Computed values

H:Si(100)-2×1 with both atoms of every dimer singly terminated, reaction Si-H* + In(acac)3 → Si-In(acac)2* + Hacac (ligand exchange on a hydrogen-ended surface), slab area 1.18 nm² per cell; RPBE//r²SCAN+rVV10 (remark: not checked against measurements; crowded by its periodic images); activation barrier (from the adsorbed state) 2.33 eV; transition-state energy (relative to the separated reactants) 2.95 eV; reverse barrier (from the adsorbed products) 1.67 eV; overall barrier (largest rise from any state to a later one, desorption included) 2.95 eV